Co2FeAl (space group Fm-3m), Ru substituting for Co, 25% Ru by DFT-r2SCAN → density of states within about 0.4 eV of the Fermi level 0.450 states/eV per atom, spin polarisation near the Fermi level -15.03 %, net spin moment of the cell 9.406 μB, largest spin moment on one atom 3.009 μB
In1 Sb1 (space group No. 63) by LAK → density of states within about 0.4 eV of the Fermi level 0.364 states/eV per atom
Ga22 Ge3 Li2 (space group No. 1), close dopant pair by DFT-r2SCAN (remark: doubtful) → density of states within about 0.4 eV of the Fermi level 0.310 states/eV per atom
Pt16Au2Ag9 (space group C2/m), far pair by DFT-PBEsol → density of states within about 0.4 eV of the Fermi level 0.931 states/eV per atom, interaction energy of the pair (negative for attraction) -0.016 eV